Calculated properties

r²SCAN predicts that RaHf4S8 [R3m] has an energy of formation of -1.92 eV/atom.
r²SCAN predicts that AgSrO2 [P3112] has an energy of formation of -1.51 eV/atom.
r²SCAN+rVV10 gives Ge2SeBr2 [R-3m] an energy of formation of -0.38 eV/atom.
r²SCAN predicts that NaKSb2S4 [C2] has an energy of formation of -0.82 eV/atom.
PBE gives Y2NH2 [P-3m1] an energy of formation of -1.10 eV/atom.
r²SCAN predicts that Sn4PdLi [I4/mcm] has an energy of formation of -0.24 eV/atom.
PBEsol predicts that Al7Ni3CoLi3 [R3m] has an energy of formation of -0.48 eV/atom.
r²SCAN+rVV10 predicts that BiTlCs2I6 [R-3] has an energy of formation of -1.07 eV/atom.